Calculated properties

* Co2NiCu [P21/m], -1.5% uniaxial strain along [100]: PET-OMat-S (machine-learned potential) strain energy Es 1.684 meV/atom, σ (uniaxial, tension positive) -3.234 GPa